{"compound": "orthorhombic SnAlAg₆", "space_group": "Pmm2", "method": "MACE-MPA-0 (machine-learned potential)", "bulk modulus [GPa]": 74}